Relaxed structures from a DFT study of these cases:
- an O vacancy with added H near the interface of amorphous HfO2 on amorphous Al2O3
- an O vacancy near the interface of amorphous HfO2 on amorphous Al2O3

They can include metastable forms and reference structures, such as a clean host or a free molecule. Learned potentials proposed many of the starting structures, and made any amorphous part.

A periodic cell (Al52HHf40O157, charge +3), relaxed in r2SCAN:
250
Lattice="11 0 0 0 11 0 0 0 23.3476" pbc="T T T"
Al 3.317 7.154 0.019
O 0.765 4.504 0.134
Hf 0.07 6.545 0.192
Hf 4.702 2.288 0.434
Hf 1.204 9.476 0.354
O 9.69 3.076 0.506
O 3.768 5.446 0.534
O 2.437 0.141 0.591
O 7.139 7.268 0.589
Hf 8.193 1.839 0.802
Hf 4.533 9.986 0.989
O 10.122 8.254 1.126
Hf 8.11 8.926 1.078
O 1.766 7.575 1.171
O 4.43 7.832 1.331
O 7.503 4.988 1.547
O 8.627 10.976 1.485
O 0.985 1.905 1.692
Hf 5.377 5.808 1.82
O 6.352 9.818 1.777
O 5.096 3.755 1.947
O 4.432 1.17 2.033
O 10.24 5.688 2.024
Hf 0.099 3.758 2.11
O 0.974 9.764 2.405
O 7.126 1.77 2.667
O 3.528 9.94 2.736
Hf 2.356 0.694 2.777
O 1.708 4.342 2.984
Hf 2.923 8.001 3.057
Hf 10.722 8.187 3.119
O 8.479 8.986 3.152
Hf 8.458 5.254 3.275
O 3.953 6.29 3.323
Hf 7.446 10.869 3.317
O 9.572 3.482 3.511
O 6.629 6.445 3.499
Hf 5.275 2.615 3.636
O 1.264 7.058 3.685
O 3.461 1.819 4.161
O 9.433 6.928 4.215
O 7.126 3.998 4.352
O 8.966 0.516 4.524
O 1.249 0.812 4.474
Hf 2.585 5.169 4.519
O 4.511 4.211 4.573
Hf 7.476 7.924 4.721
O 6.368 9.762 4.698
Hf 8.422 2.506 5.012
O 3.185 8.452 5.022
O 10.83 9.079 4.953
O 6.447 1.618 5.192
Hf 10.77 0.027 5.492
O 1.864 3.552 5.572
Hf 5.739 5.541 5.572
O 7.74 6.097 5.822
O 5.745 7.594 5.848
Hf 4.662 9.315 5.917
O 1.328 6.09 6.031
O 4.176 0.293 6.115
Hf 2.588 1.658 6.103
Hf 10.494 7.227 6.123
O 10.276 2.027 6.165
O 10.05 5.12 6.167
O 8.602 8.654 6.192
O 3.82 5.811 6.399
O 1.407 0.036 6.881
O 8.123 3.168 6.899
O 4.296 2.836 6.982
Hf 0.65 4.231 7.027
Hf 5.691 1.319 7.102
O 0.921 8.234 7.369
O 7.738 0.828 7.549
O 6.238 4.976 7.501
Hf 8.394 5.112 7.489
Hf 2.632 6.979 7.466
O 9.911 10.574 7.511
Hf 7.922 9.841 7.57
O 5.844 10.16 7.693
O 1.533 2.516 7.843
O 3.715 8.725 7.8
O 9.55 6.971 7.892
Hf 9.46 1.81 8.042
O 10.06 3.833 8.422
O 1.447 5.569 8.448
Hf 0.716 9.947 8.421
O 3.648 0.882 8.64
Hf 4.798 4.041 8.561
O 5.91 2.383 8.939
O 4.059 6 9.16
Hf 4.241 10.12 9.2
O 0.08 0.825 9.422
O 8.081 9.067 9.363
O 8.353 5.498 9.574
Hf 2.11 1.863 9.668
O 3.069 3.689 9.707
Hf 9.373 7.327 9.878
O 2.237 10.13 9.93
O 8.902 2.15 10.002
O 10.936 8.692 9.97
Hf 1.901 5.319 10.348
O 5.848 10.967 10.354
O 0.738 3.676 10.527
Hf 9.548 4.027 10.511
O 2.429 7.448 10.47
O 5.524 4.08 10.803
Hf 5.578 1.946 10.936
Hf 4.436 6.72 10.932
O 4.89 8.752 10.858
O 10.638 6.029 10.957
O 3.686 1.558 11.234
Hf 7.296 9.752 11.165
Hf 10.172 0.92 11.327
Hf 1.334 8.94 11.489
O 1.246 1.44 11.645
O 8.426 7.981 11.561
O 8.2 0.348 11.781
H 4.84 9.098 11.764
O 6.223 6.503 11.926
O 8.242 4.375 12.024
Al 6.541 4.74 12.053
O 3.2 5.687 12.07
O 10.147 2.746 12.164
O 10.807 10.125 12.157
Al 0.858 3.173 12.268
Al 2.727 1.235 12.738
O 6.365 2.056 12.778
Al 10.735 6.254 12.777
O 1.08 7.433 12.919
O 0.689 4.792 13.046
Al 7.493 7.338 12.97
O 6.734 9.122 12.977
O 2.088 10.373 13.08
Al 8.018 1.392 13.399
O 2.241 2.913 13.371
O 9.068 6.298 13.504
Al 2.727 6.558 13.636
O 4.162 0.609 13.678
O 9.749 0.778 13.684
O 3.596 8.192 13.737
O 6.604 4.715 13.826
Al 0.237 10.694 13.894
Al 8.369 4.564 13.992
Al 3.486 9.981 14.224
O 8.572 2.838 14.346
O 4.368 5.945 14.448
O 7.009 0.434 14.54
Al 5.502 1.423 14.491
Al 1.535 4.058 14.695
O 6.763 7.355 14.71
Al 6.809 9.683 14.681
O 0.846 1.191 14.828
Al 10.182 2.137 14.911
Al 4.893 7.584 14.978
Al 5.406 4.713 15.095
O 1.961 5.801 15.086
O 5.107 9.482 15.216
O 10.784 9.639 15.214
O 5.174 2.979 15.291
O 10.81 3.834 15.283
O 8.213 9.177 15.618
O 2.873 10.64 15.739
O 8.402 5.236 15.786
Al 8.201 7.312 15.914
Al 2.149 1.27 16.038
O 2.352 3.131 15.998
O 9.981 7.076 16.182
O 9.652 1.215 16.327
Al 10.221 5.182 16.425
Al 9.298 10.419 16.356
O 5.152 0.847 16.526
Al 0.045 8.456 16.507
O 4.346 7.437 16.658
Al 2.221 6.224 16.831
O 5.863 4.929 16.86
Al 4.313 10.3 16.875
Al 5.458 2.484 17.022
O 1.624 7.91 17.134
O 7.205 2.827 17.313
Al 7.637 4.63 17.315
O 0.691 5.482 17.354
O 7.361 7.225 17.497
Al 8.5 1.669 17.554
O 10.32 9.691 17.632
O 7.98 10.995 17.596
O 2.524 1.486 17.734
Al 2.554 3.337 17.776
Al 5.628 7.718 17.819
O 9.547 4.326 17.888
O 3.202 5.162 17.871
O 5.59 9.489 17.953
O 3.036 10.06 18.192
O 4.428 3.135 18.361
Al 4.92 5.011 18.431
Al 2.156 8.655 18.66
Al 6.982 10.203 18.763
O 1.176 3.516 18.928
Al 0.168 5.025 19.035
O 9.107 2.053 19.129
O 7.614 5.117 19.051
O 5.34 6.63 19.161
Al 10.708 10.369 19.228
Al 2.697 0.48 19.263
Al 8.018 6.94 19.273
O 9.747 6.839 19.48
O 0.874 0.619 19.554
Al 8.819 3.836 19.579
O 7.676 8.812 19.555
O 0.703 8.977 19.635
O 1.143 6.239 19.943
O 3.077 7.917 19.938
O 6.71 0.438 20.075
Al 1.019 2.295 20.198
O 5.355 4.447 20.226
O 2.776 1.991 20.262
Al 3.995 3.214 20.381
Al 0.026 7.546 20.418
O 9.455 10.779 20.376
Al 8.275 1.289 20.54
O 10.282 4.215 20.522
O 3.791 10.639 20.55
Al 2.704 6.306 20.774
O 7.864 3.058 20.888
Al 5.718 6.089 20.973
O 7.293 6.933 21.034
O 3.002 4.527 21.124
Al 3.99 8.884 21.151
Al 5.297 0.302 21.261
Al 7.263 8.672 21.267
O 5.087 2.249 21.416
O 5.684 9.37 21.542
Al 6.397 3.486 21.653
O 4.333 6.972 21.72
O 0.494 2.4 21.907
O 0.084 8.079 22.131
Al 9.576 10.625 22.123
O 8.5 1.003 22.313
Al 10.387 3.857 22.331
O 6.354 5.088 22.42
O 1.953 6.342 22.42
O 8.428 9.303 22.439
O 9.456 5.529 22.706
O 3.12 8.966 22.788
Al 2.522 4.554 22.896
O 0.109 10.949 22.896
O 5.165 0.394 23.041
O 2.83 2.786 23.237
Al 1.355 1.529 23.293
O 6.639 2.714 23.31
Al 7.777 5.744 23.268

A periodic cell (Al52HHf40O157, net moment 1 μB), relaxed in r2SCAN:
250
Lattice="11 0 0 0 11 0 0 0 23.3476" pbc="T T T"
Al 3.316 7.166 0.017
O 0.763 4.52 0.146
Hf 0.05 6.556 0.251
Hf 1.2 9.508 0.336
Hf 4.7 2.297 0.446
O 2.425 0.172 0.529
O 9.679 3.077 0.504
O 3.761 5.455 0.525
O 7.12 7.267 0.623
Hf 8.172 1.847 0.816
Hf 4.516 9.998 0.979
Hf 8.063 8.951 1.102
O 1.746 7.611 1.163
O 10.039 8.216 1.156
O 4.426 7.829 1.33
O 8.598 10.984 1.48
O 7.479 4.967 1.574
O 0.999 1.938 1.678
O 6.31 9.83 1.823
Hf 5.354 5.819 1.853
O 4.4 1.146 2.01
O 5.06 3.758 1.965
O 10.186 5.627 2.007
Hf 0.076 3.765 2.148
O 0.864 9.863 2.342
O 7.045 1.756 2.606
O 3.42 9.928 2.648
Hf 2.346 0.724 2.762
O 1.642 4.407 3.05
Hf 2.879 7.983 3.06
Hf 10.646 8.35 3.15
O 8.436 9.03 3.18
Hf 8.43 5.237 3.315
O 3.889 6.266 3.311
Hf 7.377 10.897 3.394
O 9.542 3.449 3.512
O 6.6 6.443 3.486
Hf 5.288 2.628 3.666
O 1.153 7.182 3.697
O 3.472 1.834 4.138
O 9.398 6.936 4.171
O 7.094 3.949 4.343
O 8.971 0.552 4.489
O 1.255 0.839 4.453
O 4.507 4.22 4.633
Hf 2.601 5.142 4.613
Hf 7.442 7.899 4.729
O 6.371 9.734 4.763
O 3.185 8.519 4.943
O 10.756 9.151 4.981
O 6.458 1.525 5.123
Hf 8.395 2.501 5.063
Hf 10.766 0.094 5.5
O 1.897 3.494 5.571
Hf 5.689 5.526 5.704
O 7.712 6.031 5.796
O 5.738 7.566 5.866
O 4.179 0.244 6.036
O 1.287 6.022 6.044
Hf 4.611 9.258 6.012
Hf 2.631 1.616 6.115
O 10.013 5.011 6.078
Hf 10.498 7.14 6.058
O 10.273 2.058 6.212
O 8.592 8.544 6.213
O 3.774 5.902 6.441
O 1.4 0.01 6.844
O 8.056 3.133 6.925
O 4.364 2.796 7.035
Hf 0.602 4.098 7.005
Hf 5.644 1.205 7.166
O 0.881 8.195 7.31
O 9.871 10.567 7.442
O 7.704 0.773 7.479
Hf 8.405 5.064 7.489
Hf 7.883 9.773 7.539
O 6.235 4.966 7.576
Hf 2.506 6.942 7.645
O 5.835 10.073 7.687
O 1.614 2.429 7.825
O 9.64 6.825 7.841
O 3.638 8.691 7.817
Hf 9.388 1.744 8.109
O 10.049 3.776 8.414
O 1.481 5.313 8.401
Hf 0.62 9.919 8.369
O 3.807 0.733 8.587
Hf 4.904 3.946 8.739
O 5.985 2.219 8.973
O 8.127 8.898 9.245
O 4.11 5.85 9.335
O 0.018 0.858 9.356
Hf 4.247 9.915 9.375
O 8.353 5.454 9.544
Hf 2.208 1.644 9.592
O 3.151 3.497 9.731
H 5.535 8.298 9.71
Hf 9.418 7.269 9.83
O 2.107 10.305 9.767
O 2.209 7.305 9.948
O 10.949 8.685 9.928
O 8.79 2.197 9.982
Hf 2.12 5.214 10.292
O 5.943 10.725 10.388
O 0.752 3.755 10.536
Hf 9.574 4.022 10.525
O 5.671 3.879 10.791
Hf 5.789 1.732 10.937
Hf 4.469 7.082 10.887
O 10.556 6.013 10.987
Hf 7.586 9.757 11.087
O 3.851 1.392 11.191
O 3.711 8.926 11.197
Hf 10.131 0.801 11.271
Hf 1.509 8.905 11.35
O 8.461 7.894 11.505
O 1.327 1.435 11.55
O 8.079 0.551 11.868
O 6.165 6.52 11.936
O 3.204 5.932 12.018
O 10.157 2.677 12.104
O 8.254 4.434 12.058
Al 6.518 4.729 12.053
O 10.938 10.113 12.127
Al 0.87 3.136 12.207
Al 2.795 1.208 12.662
Al 10.758 6.259 12.747
O 6.408 2.211 12.818
O 1.123 7.445 12.816
Al 7.506 7.373 12.946
O 6.976 9.17 12.984
O 0.659 4.755 13.078
O 2.13 10.451 13.166
O 2.27 2.899 13.322
Al 8.095 1.444 13.435
O 9.092 6.343 13.55
Al 2.741 6.621 13.637
O 4.242 0.653 13.662
O 9.782 0.741 13.726
O 6.589 4.681 13.856
Al 0.325 10.698 13.873
Al 8.375 4.602 13.977
O 3.538 8.212 13.974
Al 3.566 10.027 14.245
Al 5.582 1.581 14.258
O 8.653 2.882 14.355
O 4.369 5.905 14.479
O 6.998 0.535 14.596
Al 1.538 4.084 14.651
O 6.762 7.341 14.707
Al 6.855 9.758 14.658
O 0.87 1.219 14.869
Al 10.238 2.139 14.934
Al 4.905 7.573 15.008
Al 5.393 4.66 15.132
O 1.942 5.842 15.066
O 10.836 9.657 15.216
O 10.858 3.829 15.349
O 5.186 9.517 15.26
O 5.203 2.869 15.413
O 8.23 9.204 15.631
O 8.423 5.241 15.8
O 3.042 10.788 15.768
Al 8.211 7.327 15.882
Al 2.199 1.346 16.025
O 2.412 3.2 15.971
O 9.987 7.097 16.2
O 9.671 1.237 16.349
Al 10.249 5.2 16.429
Al 9.334 10.438 16.354
Al 0.061 8.47 16.501
O 4.328 7.392 16.675
Al 2.259 6.265 16.804
O 5.862 4.932 16.884
Al 4.346 10.311 16.982
O 1.631 7.934 17.145
Al 5.506 2.431 17.163
O 5.271 0.76 17.255
Al 7.644 4.685 17.333
O 7.249 2.872 17.372
O 0.72 5.521 17.358
O 7.372 7.197 17.485
O 8.022 0 17.615
Al 8.52 1.679 17.573
O 10.351 9.706 17.637
O 2.483 1.558 17.736
Al 2.539 3.398 17.766
Al 5.63 7.653 17.812
O 9.584 4.388 17.929
O 3.198 5.194 17.878
O 5.549 9.376 18.021
O 2.975 10.081 18.2
O 4.407 3.187 18.413
Al 4.905 5.01 18.449
Al 2.128 8.669 18.682
Al 6.904 10.258 18.711
O 1.174 3.557 18.942
Al 0.161 5.062 19.031
O 9.142 2.071 19.146
O 7.626 5.15 19.075
Al 2.695 0.52 19.243
O 5.33 6.612 19.174
Al 10.7 10.388 19.239
Al 8.023 6.989 19.272
O 9.744 6.889 19.507
O 7.674 8.873 19.52
O 0.865 0.644 19.551
Al 8.824 3.859 19.59
O 0.692 9 19.677
O 3.071 7.933 19.942
O 1.131 6.269 19.959
O 6.713 0.45 20.089
Al 1.009 2.318 20.193
O 2.762 2.007 20.278
O 5.364 4.458 20.262
Al 3.988 3.227 20.38
O 9.458 10.795 20.399
Al 8.275 1.299 20.54
O 10.277 4.246 20.543
Al 0.019 7.569 20.461
O 3.79 10.662 20.538
Al 2.701 6.324 20.78
O 7.848 3.064 20.872
Al 5.734 6.109 20.982
O 7.28 6.992 21.009
O 2.993 4.545 21.117
Al 3.99 8.907 21.141
Al 7.261 8.729 21.229
Al 5.293 0.328 21.256
O 5.079 2.26 21.414
O 5.675 9.391 21.538
Al 6.39 3.507 21.65
O 4.334 6.981 21.718
O 0.491 2.426 21.905
Al 9.546 10.642 22.147
O 0.076 8.104 22.173
O 8.475 1.023 22.316
Al 10.383 3.881 22.35
O 6.391 5.115 22.413
O 1.946 6.361 22.424
O 8.396 9.321 22.451
O 9.446 5.551 22.719
O 3.127 8.978 22.778
Al 2.513 4.575 22.894
O 0.084 10.97 22.893
O 5.179 0.406 23.038
O 2.836 2.811 23.229
Al 1.356 1.562 23.281
O 6.626 2.739 23.304
Al 7.779 5.744 23.327

A periodic cell (Al52HHf40O157, charge +2, net moment 1 μB), relaxed in r2SCAN:
250
Lattice="11 0 0 0 11 0 0 0 23.3476" pbc="T T T"
Al 3.317 7.147 0.008
O 0.759 4.501 0.141
Hf 0.067 6.539 0.215
Hf 1.2 9.473 0.335
Hf 4.694 2.282 0.425
O 9.679 3.079 0.512
O 3.763 5.441 0.532
O 2.431 0.143 0.568
O 7.127 7.247 0.629
Hf 8.181 1.84 0.806
Hf 4.527 9.979 0.972
O 10.095 8.232 1.14
Hf 8.094 8.92 1.075
O 1.76 7.577 1.166
O 4.427 7.822 1.321
O 8.61 10.974 1.488
O 7.503 4.968 1.575
O 0.977 1.906 1.683
Hf 5.379 5.807 1.814
O 6.339 9.809 1.773
O 5.085 3.749 1.938
O 4.429 1.155 2.021
O 10.219 5.659 2.029
Hf 0.077 3.75 2.114
O 0.949 9.784 2.382
O 7.11 1.769 2.664
O 3.504 9.926 2.707
Hf 2.341 0.684 2.753
O 1.691 4.365 2.97
Hf 2.907 7.988 3.037
Hf 10.701 8.232 3.13
O 8.466 8.995 3.155
Hf 8.453 5.258 3.31
O 3.938 6.285 3.321
Hf 7.419 10.866 3.318
O 9.557 3.474 3.525
O 6.614 6.445 3.491
Hf 5.26 2.616 3.627
O 1.226 7.079 3.68
O 3.438 1.822 4.123
O 9.434 6.946 4.207
O 7.091 3.982 4.345
O 1.229 0.798 4.447
O 8.942 0.505 4.527
Hf 2.572 5.147 4.509
O 4.494 4.228 4.552
Hf 7.474 7.924 4.719
O 6.342 9.738 4.677
Hf 8.399 2.49 5.009
O 3.182 8.433 4.984
O 10.816 9.09 4.975
O 6.424 1.595 5.174
Hf 10.756 0.04 5.502
O 1.828 3.53 5.523
Hf 5.755 5.534 5.547
O 7.756 6.061 5.756
O 5.722 7.556 5.832
Hf 4.64 9.292 5.899
O 1.391 6.09 6.041
O 4.144 0.261 6.078
Hf 2.566 1.635 6.059
O 10.075 5.141 6.149
Hf 10.542 7.222 6.124
O 10.27 2.031 6.157
O 8.567 8.654 6.201
O 3.858 5.628 6.608
O 4.247 2.807 6.827
O 1.391 0.021 6.865
O 8.131 3.182 6.873
Hf 0.644 4.198 7.008
Hf 5.648 1.32 7.089
O 0.939 8.216 7.383
O 7.701 0.85 7.546
O 6.288 4.998 7.478
Hf 8.415 5.121 7.484
O 9.893 10.591 7.504
Hf 2.624 6.952 7.588
Hf 7.916 9.859 7.575
O 5.836 10.157 7.651
O 1.553 2.498 7.813
O 3.724 8.71 7.771
O 9.555 6.982 7.875
Hf 9.43 1.815 8.044
Hf 4.647 4.165 8.302
O 10.057 3.823 8.407
O 1.396 5.494 8.432
Hf 0.706 9.939 8.431
O 3.717 0.917 8.604
O 5.836 2.541 8.81
Hf 4.275 10.128 9.149
O 3.99 5.997 9.182
O 0.075 0.831 9.4
O 8.093 9.099 9.362
Hf 2.129 1.851 9.649
O 8.373 5.499 9.558
O 3.108 3.665 9.652
Hf 9.388 7.343 9.882
O 2.265 10.173 9.864
O 8.866 2.159 9.981
O 10.936 8.718 9.962
O 2.321 7.409 10.238
O 5.866 0.062 10.286
Hf 1.949 5.317 10.328
O 0.758 3.677 10.526
Hf 9.552 4.022 10.511
O 5.172 8.71 10.631
Hf 5.528 2.074 10.77
O 5.495 4.158 10.869
O 10.624 6.032 10.963
Hf 4.49 6.731 10.967
O 3.679 1.59 11.206
Hf 7.222 9.739 11.15
Hf 10.203 0.851 11.303
H 4.567 8.959 11.419
O 8.386 7.974 11.534
Hf 1.444 8.903 11.476
O 1.262 1.425 11.624
O 8.243 0.295 11.775
O 8.27 4.416 12.047
O 6.222 6.501 12.025
O 10.139 2.691 12.12
Al 6.554 4.739 12.104
O 3.163 5.751 12.069
O 10.911 10.111 12.154
Al 0.849 3.152 12.258
O 6.446 2.117 12.614
Al 2.743 1.217 12.716
Al 10.74 6.252 12.772
O 1.106 7.421 12.888
Al 7.506 7.374 13.001
O 6.79 9.144 13.024
O 0.639 4.757 13.068
O 2.123 10.418 13.17
Al 8.11 1.391 13.331
O 2.234 2.896 13.37
O 9.078 6.328 13.531
O 4.241 0.627 13.599
O 9.796 0.751 13.692
Al 2.748 6.592 13.662
O 6.601 4.607 13.877
Al 0.301 10.687 13.906
Al 8.385 4.566 14.013
O 3.541 8.201 13.982
Al 5.594 1.589 14.131
O 8.621 2.83 14.312
Al 3.567 10.021 14.273
O 6.989 0.529 14.492
O 4.386 5.894 14.458
Al 1.527 4.072 14.69
O 6.769 7.311 14.736
Al 6.816 9.773 14.695
O 0.857 1.198 14.883
Al 10.206 2.123 14.935
Al 4.91 7.553 15.024
Al 5.382 4.629 15.13
O 1.954 5.813 15.082
O 10.813 9.635 15.225
O 5.197 2.824 15.35
O 10.826 3.82 15.328
O 5.163 9.511 15.298
O 8.21 9.203 15.616
O 8.424 5.213 15.8
O 3.047 10.812 15.767
Al 8.197 7.325 15.914
O 2.395 3.188 15.998
Al 2.177 1.341 16.054
O 9.972 7.084 16.203
O 9.645 1.211 16.337
Al 10.238 5.188 16.442
Al 9.321 10.413 16.374
Al 0.056 8.449 16.514
O 4.322 7.351 16.681
Al 2.264 6.247 16.825
O 5.849 4.89 16.874
Al 4.338 10.313 17.002
Al 5.498 2.41 17.128
O 1.629 7.917 17.146
O 5.287 0.741 17.278
O 7.241 2.847 17.339
Al 7.637 4.651 17.329
O 0.717 5.501 17.356
O 7.355 7.182 17.496
Al 8.499 1.652 17.572
O 10.342 9.683 17.644
O 8.008 10.971 17.616
O 2.483 1.544 17.756
Al 2.542 3.382 17.792
Al 5.611 7.636 17.83
O 9.579 4.367 17.93
O 3.195 5.177 17.904
O 5.528 9.356 18.037
O 2.961 10.07 18.197
O 4.413 3.166 18.408
Al 4.911 4.982 18.455
Al 2.127 8.653 18.683
Al 6.886 10.241 18.719
O 1.171 3.539 18.953
Al 0.157 5.04 19.034
O 9.117 2.055 19.141
O 7.614 5.122 19.069
O 5.329 6.584 19.186
Al 10.702 10.373 19.241
Al 2.692 0.502 19.256
Al 8.011 6.965 19.279
O 9.735 6.868 19.503
O 7.655 8.849 19.525
O 0.864 0.627 19.561
Al 8.818 3.84 19.591
O 0.691 8.984 19.674
O 3.074 7.913 19.939
O 1.127 6.25 19.956
O 6.713 0.43 20.102
Al 1.01 2.299 20.201
O 2.763 1.988 20.292
O 5.373 4.431 20.273
Al 3.993 3.205 20.383
Al 0.015 7.552 20.445
O 9.457 10.782 20.395
Al 8.273 1.282 20.545
O 10.272 4.231 20.541
O 3.792 10.639 20.54
Al 2.7 6.302 20.769
O 7.862 3.053 20.897
Al 5.727 6.088 20.989
O 7.281 6.964 21.028
O 3 4.526 21.121
Al 3.989 8.887 21.14
Al 7.256 8.708 21.232
Al 5.292 0.307 21.259
O 5.079 2.243 21.43
O 5.672 9.371 21.562
Al 6.392 3.493 21.653
O 4.33 6.967 21.723
O 0.48 2.403 21.911
Al 9.564 10.626 22.136
O 0.088 8.086 22.161
O 8.492 1.004 22.325
Al 10.38 3.861 22.335
O 6.372 5.097 22.439
O 1.947 6.337 22.42
O 8.415 9.3 22.44
O 9.453 5.537 22.72
O 3.115 8.963 22.78
Al 2.516 4.553 22.893
O 0.098 10.951 22.903
O 5.168 0.392 23.04
O 2.821 2.787 23.237
Al 1.348 1.532 23.284
O 6.632 2.718 23.313
Al 7.785 5.731 23.308
